With r²SCAN, we obtain for Mg2CdSc6Zn3 (Cmmm) an average distance from Cd to its 14 nearest neighbors of 3.254 Å.